Computed values

With r2SCAN+rVV10, we obtain for La₃SbAs₂ (space group Immm, No. 71) an average QTAIM atomic volume of La of 23.5 Å^3, an average QTAIM atomic volume of Sb of 42.6 Å^3 and an average QTAIM atomic volume of As of 37.0 Å^3.
Calculations on CaMnCmTiO₆ (space group Pc, No. 7) with r2SCAN+U yield an average QTAIM atomic volume of Ca of 11.4 Å^3, an average QTAIM atomic volume of Mn of 7.6 Å^3, an average Bader volume of Cm of 16.1 Å^3, an average QTAIM atomic volume of Ti of 6.7 Å^3 and an average QTAIM atomic volume of O of 12.2 Å^3.
With r²SCAN, we obtain for ErMnSn₂ (space group Pbam, No. 55) an average QTAIM atomic volume of Er of 17.6 Å^3, an average QTAIM atomic volume of Mn of 15.1 Å^3 and an average QTAIM atomic volume of Sn of 28.8 Å^3.
Calculations on LaCoTeO₆ (space group P312, No. 149) with r2SCAN+U yield an average QTAIM atomic volume of La of 19.1 Å^3, an average QTAIM atomic volume of Co of 7.2 Å^3, an average QTAIM atomic volume of Te of 8.5 Å^3 and an average QTAIM atomic volume of O of 13.6 Å^3.
With r2SCAN+U+rVV10, we obtain for KNaMoBr6 (space group P-31c) an average QTAIM atomic volume of K of 21.6 Å^3, an average QTAIM atomic volume of Na of 9.6 Å^3, an average QTAIM atomic volume of Mo of 13.8 Å^3 and an average QTAIM atomic volume of Br of 40.7 Å^3.
Calculations on SnGeO₃ (space group R3̄, No. 148) with r2SCAN+rVV10 yield an average QTAIM atomic volume of Sn of 26.6 Å^3, an average QTAIM atomic volume of Ge of 5.9 Å^3 and an average QTAIM atomic volume of O of 13.3 Å^3.
With r²SCAN, we obtain for Sr2ZnO3 (space group Pnma) an average QTAIM atomic volume of Sr of 16.3 Å^3, an average QTAIM atomic volume of Zn of 10.4 Å^3 and an average QTAIM atomic volume of O of 14.9 Å^3.
With r2SCAN+rVV10, we obtain for Ag₂SnSeS₂ (space group Cmc2₁, No. 36) an average QTAIM atomic volume of Ag of 22.7 Å^3, an average QTAIM atomic volume of Sn of 20.2 Å^3, an average QTAIM atomic volume of Se of 31.6 Å^3 and an average QTAIM atomic volume of S of 26.8 Å^3.
With r²SCAN, we obtain for Sr₂AgIrO₆ (space group P1̄, No. 2) an average QTAIM atomic volume of Ag of 15.8 Å^3, an average QTAIM atomic volume of Sr of 16.4 Å^3, an average QTAIM atomic volume of Ir of 10.5 Å^3 and an average QTAIM atomic volume of O of 13.0 Å^3.
With r²SCAN, we obtain for SrMgSn (space group P63mc) an average QTAIM atomic volume of Sr of 21.4 Å^3, an average QTAIM atomic volume of Mg of 10.4 Å^3 and an average QTAIM atomic volume of Sn of 57.8 Å^3.
Calculations on Ti₃Fe₂Ni (space group P4/mmm, No. 123) with r²SCAN yield an average QTAIM atomic volume of Ti of 10.0 Å^3, an average QTAIM atomic volume of Fe of 16.5 Å^3 and an average QTAIM atomic volume of Ni of 16.7 Å^3.
With r²SCAN, we obtain for Sr₂Ni₂In (space group Immm, No. 71) an average QTAIM atomic volume of Sr of 20.5 Å^3, an average QTAIM atomic volume of Ni of 23.2 Å^3 and an average QTAIM atomic volume of In of 31.2 Å^3.
Calculations on ZrAg₄ (space group I4/m, No. 87) with r²SCAN yield an average QTAIM atomic volume of Zr of 14.6 Å^3 and an average QTAIM atomic volume of Ag of 18.8 Å^3.
With r²SCAN, we obtain for Sc₄RuPt₃ (space group I4/mmm, No. 139) an average QTAIM atomic volume of Sc of 10.0 Å^3, an average QTAIM atomic volume of Ru of 22.4 Å^3 and an average QTAIM atomic volume of Pt of 25.3 Å^3.
Calculations on LiTi₂CoIr₂Al₂ (space group P4̄m2, No. 115) with r²SCAN yield an average QTAIM atomic volume of Li of 3.0 Å^3, an average QTAIM atomic volume of Ti of 9.7 Å^3, an average QTAIM atomic volume of Co of 14.1 Å^3, an average QTAIM atomic volume of Ir of 29.9 Å^3 and an average QTAIM atomic volume of Al of 6.8 Å^3.
Calculations on NaLaCu2P2 (space group P-3m1) with r²SCAN yield an average QTAIM atomic volume of Na of 9.0 Å^3, an average QTAIM atomic volume of La of 20.4 Å^3, an average QTAIM atomic volume of Cu of 16.6 Å^3 and an average QTAIM atomic volume of P of 25.9 Å^3.